originally adsorbate-free Si(111) in the (2×2) adatom/rest-atom reconstruction, with 1.3 H nm⁻² added by adsorption, removal of one surface atom as SiH(g), 1.53 nm² slab cell
functional: r²SCAN+rVV10
remark: not checked against measurements; an upper bound
removal energy (at the easiest site found, with any ligands taken from the surface): 6.65 eV